Calculated properties

We ran DD-r2SCANH with spin-orbit coupling on BiK3As6Se12 (space group P-3) and found that its excess of the least direct gap over the band gap by DD-r2SCANH is 0.00 eV. When NaAcS2 (space group I41/amd) is calculated with DD-r2SCANH with spin-orbit coupling, the excess of the least direct gap over the band gap by DD-r2SCANH is 0.04 eV. When ordered CdSe0.5S0.5 (space group P-4m2) is calculated with DD-r2SCANH with spin-orbit coupling, the excess of the least direct gap over the band gap by DD-r2SCANH is 0.00 eV. When ordered Mg0.5Zn0.5Se (space group Pmn2_1) is calculated with DD-r2SCANH with spin-orbit coupling, the excess of the least direct gap over the band gap by DD-r2SCANH is 0.00 eV. When Pb3TiO5 (space group P21) is calculated with DD-r2SCANH with spin-orbit coupling, the excess of the least direct gap over the band gap by DD-r2SCANH is 0.22 eV. When In4Sn3O12 (space group P-1) is calculated with DD-r2SCANH with spin-orbit coupling, the excess of the least direct gap over the band gap by DD-r2SCANH is 0.04 eV. We ran DD-r2SCANH with spin-orbit coupling on IrY3O6 (space group R-3) and found that its excess of the least direct gap over the band gap by DD-r2SCANH is 0.00 eV. When InCdPSe (space group R3m) is calculated with DD-r2SCANH with spin-orbit coupling, the excess of the least direct gap over the band gap by DD-r2SCANH is 0.00 eV. We ran DD-r2SCANH with spin-orbit coupling on GaSr6N5 (space group P6_3/mcm) and found that its excess of the least direct gap over the band gap by DD-r2SCANH is 0.00 eV. We ran DD-r2SCANH with spin-orbit coupling on Zr3Ba4O10 (space group I4/mmm) and found that its excess of the least direct gap over the band gap by DD-r2SCANH is 0.16 eV. We ran DD-r2SCANH with spin-orbit coupling on zinc-blende beryllium polonide (space group F-43m) and found that its excess of the least direct gap over the band gap by DD-r2SCANH is 0.34 eV. We ran DD-r2SCANH with spin-orbit coupling on cubic spinel zinc gallate and found that its excess of the least direct gap over the band gap by DD-r2SCANH is 0.19 eV. We ran DD-r2SCANH with spin-orbit coupling on Ba2GeS4 (space group Pnma) and found that its excess of the least direct gap over the band gap by DD-r2SCANH is 0.00 eV. We ran DD-r2SCANH with spin-orbit coupling on alpha-silver orthovanadate and found that its excess of the least direct gap over the band gap by DD-r2SCANH is 0.43 eV. When SnInAgSe4 (space group I-4) is calculated with DD-r2SCANH with spin-orbit coupling, the excess of the least direct gap over the band gap by DD-r2SCANH is 0.00 eV. We ran DD-r2SCANH with spin-orbit coupling on Sr3GeO5 (space group I4/mcm) and found that its excess of the least direct gap over the band gap by DD-r2SCANH is 0.00 eV. We ran DD-r2SCANH with spin-orbit coupling on Al2CuLiS4 (space group I-4) and found that its excess of the least direct gap over the band gap by DD-r2SCANH is 0.00 eV. When Ga6La4O15 (space group Ima2) is calculated with DD-r2SCANH with spin-orbit coupling, the excess of the least direct gap over the band gap by DD-r2SCANH is 0.00 eV. We ran DD-r2SCANH with spin-orbit coupling on Pd4Te3Cl4 (space group P-1) and found that its excess of the least direct gap over the band gap by DD-r2SCANH is 0.22 eV. We ran DD-r2SCANH with spin-orbit coupling on wurtzite-derived β-copper gallium oxide and found that its excess of the least direct gap over the band gap by DD-r2SCANH is 0.12 eV. We ran DD-r2SCANH with spin-orbit coupling on ZnBaS2 (space group Pnma) and found that its excess of the least direct gap over the band gap by DD-r2SCANH is 0.00 eV. We ran DD-r2SCANH with spin-orbit coupling on MgTe (space group F-43m) and found that its excess of the least direct gap over the band gap by DD-r2SCANH is 0.00 eV. We ran DD-r2SCANH with spin-orbit coupling on ordered Mg0.25Hg0.25Cd0.5Se (space group I-42m) and found that its excess of the least direct gap over the band gap by DD-r2SCANH is 0.00 eV. When Aurivillius-phase SBT (space group Cmc2_1) is calculated with DD-r2SCANH with spin-orbit coupling, the excess of the least direct gap over the band gap by DD-r2SCANH is 0.05 eV. When TiPbTeO6 (space group P312) is calculated with DD-r2SCANH with spin-orbit coupling, the excess of the least direct gap over the band gap by DD-r2SCANH is 0.00 eV. We ran DD-r2SCANH with spin-orbit coupling on AlCdAsTe (space group R3m) and found that its excess of the least direct gap over the band gap by DD-r2SCANH is 0.00 eV. We ran DD-r2SCANH on Mg7SiN6 (space group Ibam) and found that its excess of the least direct gap over the band gap by DD-r2SCANH is 0.17 eV. When Ag2HgGeS4 (space group Pc) is calculated with DD-r2SCANH with spin-orbit coupling, the excess of the least direct gap over the band gap by DD-r2SCANH is 0.00 eV. We ran DD-r2SCANH with spin-orbit coupling on TaSr2N3 (space group C2/c) and found that its excess of the least direct gap over the band gap by DD-r2SCANH is 0.04 eV. We ran DD-r2SCANH with spin-orbit coupling on Si3As4 (space group P-43m) and found that its excess of the least direct gap over the band gap by DD-r2SCANH is 0.05 eV. When ordered CdGe0.5Si0.5As2 (space group I-4) is calculated with DD-r2SCANH with spin-orbit coupling, the excess of the least direct gap over the band gap by DD-r2SCANH is 0.00 eV. When Ga3Sr3N5 (space group P-1) is calculated with DD-r2SCANH with spin-orbit coupling, the excess of the least direct gap over the band gap by DD-r2SCANH is 0.00 eV.